DFT results

We ran optB88-vdW//r²SCAN+rVV10 on the reaction O-H* + Al(iBu)3 → O-Al(iBu)2* + isobutane (Al(iBu)3 = triisobutylaluminium) at a full inhibitor layer of (dimethylamino)trimethylsilane (bound by SiMe3(NMe2) + H* → SiC3H9* + C2H7N; 2.8 per nm²), less one molecule per cell, on amorphous SiO$_2$ with 4.1 OH/nm² (surface cell area 1.45 nm²) (remark: not checked against measurements; one patch of a glass that a learned potential made; the slab has a lower form) and found that its transition-state energy relative to the separated reactants is -0.65 eV, its activation energy from the adsorbed state is 0.70 eV, its ΔE$_{TS}$, inhibited minus uninhibited surface, each at its best site is 0.58 eV, its energy change of reaction from isolated reactants to adsorbed products is -3.09 eV and its reaction energy from the separated reactants to the separated products is -2.53 eV.